{"compound": "rocksalt lead selenide", "system": "bromine incorporated on the selenium sublattice", "method": "HSE06 hybrid DFT", "remark": "a further charge may be stable; this method missed its lab check", "maximum stable charge state [e]": 1, "lower limit of the stable charge states [e]": 0.00}
{"compound": "gaseous RuF2(OH)", "system": "name: difluoro(hydroxo)ruthenium", "method": "binary-encounter-Bethe (BEB) theory on G0W0 levels//ωB97X-D3(BJ)", "remark": "not checked against measurements", "total EI cross section (100 eV) [Å²]": 9.79, "total EI cross section (200 eV) [Å²]": 8.64, "total EI cross section (500 eV) [Å²]": 5.55, "total EI cross section (1000 eV) [Å²]": 3.49}
{"compound": "theta-alumina", "system": "complex of gallium incorporated on the aluminum sublattice and hafnium incorporated on the aluminum sublattice, charge 0, spin 1/2, on the Al site with 4 O at a mean 1.77 Å and the Al site with 6 O at a mean 1.93 Å, about C1 symmetry, nucleus: Al with 6 O at 1.83 to 2.00 Å, 3.06 Å from the atom with the most spin", "method": "HSE06 hybrid DFT", "remark": "this charge is never the stable one; the isotropic part lacks core polarization", "principal ²⁷Al hyperfine coupling of smallest magnitude [MHz]": 47.7, "intermediate-magnitude principal component of A(²⁷Al) [MHz]": 47.9, "largest-magnitude principal value of the ²⁷Al hyperfine tensor [MHz]": 52.3}
{"compound": "amorphous GaZnO_x (Ga/Zn = 2/1)", "system": "O atom (neighbours Ga at 1.87 Å (which has 4 O), Ga at 1.87 Å (4 O), Zn at 1.92 Å (4 O); 3.9 Å from the defect) at an O vacancy (charge 0; the missing O was bonded to 3 Ga; nearest metals Ga at 1.4 Å, Ga at 2.2 Å, Ga at 2.8 Å, Zn at 3.3 Å and Ga at 3.3 Å)", "method": "HSE06 ΔSCF on r2SCAN geometries", "remark": "not checked against measurements; a learned potential made the glass", "O 1s core-level binding energy shift relative to the O average in the defect-free film [eV]": 0.72}
{"compound": "Al/Cu-terminated θ-CuAl2(101) slab with adsorbed CH", "system": "cell cross-section 1.41 nm^2", "method": "RPBE//rev-vdW-DF2", "remark": "not checked against measurements", "mean reaction energy per adsorbate for forming the adlayer from CH4(g) and H2(g), at 0.7 nm⁻² [eV]": 2.06, "mean reaction energy per adsorbate for forming the adlayer from CH4(g) and H2(g), at 2.1 nm⁻² [eV]": 1.97}
{"compound": "4H-SiC", "space_group": "P63mc", "system": "Mg on Si's site next to vanadium (V, which isn't a vacancy) on Si's site, 4H polytype, charge 0, spin 1/2, on the hexagonal site of Si and the quasi-cubic site of Si, about C1 symmetry, nucleus: C with 3 Si at 1.85 to 1.86 Å and 1 Mg at 2.16 Å, with the most spin", "method": "HSE06 hybrid DFT", "smallest-magnitude principal component of the carbon-13 HFC tensor [MHz]": -3.33, "middle principal component of the carbon-13 HFC tensor (ordered by magnitude) [MHz]": -3.53, "largest-magnitude principal component of the carbon-13 HFC tensor [MHz]": 131, "core-polarization correction to the ¹³C Fermi-contact hyperfine coupling [MHz]": -51.9}
{"compound": "aqueous reaction of water with the SiCN model cluster SiF3-NHCH3 that breaks the Si–N bond", "system": "associative pathway in pure water, 3 extra explicit H2O", "method": "DLPNO-CCSD(T)/CBS//B3LYP-D4 plus ωB97M-V/SMD solvation", "remark": "this method missed its lab check; a structure keeps a stray imaginary mode", "Gibbs energy ΔG of transition state 2 (transfer of hydrogen) relative to the infinitely separated reactants at 25 °C [kJ/mol]": 29.2}
{"compound": "amorphous InGaZnO4 with 6.9 OH per nm²", "system": "reaction O-WCl4* + H2O → O-WCl3(OH)* + HCl (co-reactant's ligand exchange; following O-H* + WCl5 → O-WCl4* + HCl; the grafted W is bonded to one O and one OH of the surface), 1.16 nm² cell", "method": "r2SCAN+rVV10", "remark": "charge probably enters the slab's conduction band, so it's sensitive to the k-mesh and method; one patch of a glass that a learned potential made; other bonds change too; the reference surface relaxed to a lower form; the starting fragment isn't quite the equation's", "change in zero-point energy from the separated reactants to the separated products [eV]": -0.07}
{"compound": "clean, distorted cubic TaN(100) surface", "system": "surface Ta atom (bonded to 5 N, and to In of the adsorbate; 0.7 Å below the adsorbate-free surface's top heavy atom) beside reacted InCl3 (split into Cl2In (on Ta) and Cl (on Ta)), surface coverage 0.65 nm⁻²", "method": "r2SCAN ΔSCF on r2SCAN+rVV10 geometries", "remark": "its lab check passed, but had no case like this; the thin slab distorts; the surface is metastable, as it has a lower form; the slab is probably too thin, so it may be 0.4 eV off; other products may be lower", "XPS chemical shift of Ta 4f7/2 from the substrate component [eV]": -0.17, "Ta 4f7/2 CLS in the initial-state approximation, relative to the substrate peak [eV]": -0.25, "Ta 4f7/2 core-level shift from the substrate line (final-state part only) [eV]": 0.08}
{"compound": "single interstitial Ag atom in a-GeSe", "system": "in charge state +1, E_F = (E_VBM + E_CBM)/2, averaged over the most favourable site per cell", "method": "DD-PBE0 on r2SCAN geometries", "remark": "not checked against measurements; a learned potential made the glass", "incorporation energy relative to an isolated Ag atom [eV]": -2.34}
{"compound": "Al2O3 on (0001)-oriented SiC (4H polytype)", "system": "O atom (bonded to 3 Al at 1.80 to 1.95 Å; 4.8 Å from the defect's centre; 4.0 Å into the amorphous Al2O3 from the interface at the C face (000-1) of 4H-SiC) at an O vacancy (charge -1; spin moment 1 μB; 1.8 Å into the amorphous Al2O3 from the interface at the C face (000-1) of 4H-SiC) in a stack", "method": "r2SCAN ΔSCF on HSE06 geometries", "remark": "atoms' shifts narrowly missed their lab check; one small model of the interface; the mean of any spin-split line", "O 1s binding energy shift relative to the average inside the defect-free amorphous Al2O3 [eV]": -0.27}
{"compound": "Ti5Si3(0001) slab with Si/Ti termination and a SiF adsorbate layer", "system": "cell cross-section 1.44 nm^2", "method": "rev-vdW-DF2", "remark": "a forced packing, past saturation; the program warned about an electronic state", "electron work function at a surface coverage of 15.3 nm⁻² [eV]": 6.85, "mean Bader charge per adsorbate at 15.3 per nm² [e]": -0.20}
{"compound": "reaction Pt(CH3)2(CO)2* → Pt(CH3)(CO)2* + CH3* on Si-terminated PtSi(011) (axes b < a < c) precovered with 2.5 H per nm²", "system": "cell cross-section 1.58 nm^2", "method": "harmonic transition-state theory on RPBE//rev-vdW-DF2", "remark": "may be too fast, as any rise to the separated fragments isn't counted", "log₁₀ of the reaction probability per gas-surface collision at 300 °C, without blocking by the layer": -7.4}
{"compound": "rhombohedral lanthanum aluminate", "space_group": "R-3c", "system": "interstitial bromine atom, in the lowest-lying minimum on its diffusion path", "method": "HSE06 hybrid DFT", "remark": "rough, as the host's stress is far from linear; a rival form or path lies close; depends on the cell's size; not checked against measurements", "relaxation volume (charge state +1, electron reservoir at the VBM) [Å^3]": 33.5, "V_rel (q = +1, E_F = CBM) [Å^3]": 32.0}
{"compound": "monoclinic zirconia", "space_group": "P21/c", "system": "silver incorporated on the zirconium sublattice, charge state -3", "method": "r2SCAN meta-GGA", "remark": "such values missed their lab check", "initial-state O 1s core-level binding energy shift relative to the pristine crystal, averaged over 2 atoms at 2.3 Å from the defect center (lower value of 2 inequivalent site types at that distance) [eV]": -0.94, "initial-state O 1s core-level binding energy shift relative to the pristine crystal for an atom 2.3 Å from the defect center (higher value of 2 inequivalent site types at that distance) [eV]": -0.82, "O 1s binding-energy shift from the defect-free crystal in the initial-state approximation (average of 2 atoms 2.5 Å from the defect center, 3rd highest shift of 3 distinct groups at that distance) [eV]": -0.99, "initial-state ΔE_B(O 1s) w.r.t. perfect crystal (one atom at r = 2.5 Å from defect center, 2nd highest value of 3 site types at this r) [eV]": -0.93, "initial-state ΔE_B(O 1s), defective minus perfect crystal, for a single atom 2.5 Å from the defect centre (highest signed value of 3 site types there) [eV]": -0.76, "initial-state chemical shift of the oxygen 1s binding energy for one atom 3.6 Å from the centre of the defect, referenced to the perfect lattice [eV]": -0.53}
{"compound": "Sc-doped Pd(111) (one substitutional dopant, site 2.3 Å below the surface)", "method": "rev-vdW-DF2", "remark": "this method missed its lab check on pure metals", "substitution energy E_sub (Sc on the Pd site, elemental solid reference states) [eV]": -4.11, "E_segr from a like site at 4.5 Å depth to this site (negative if exothermic) [eV]": -0.29}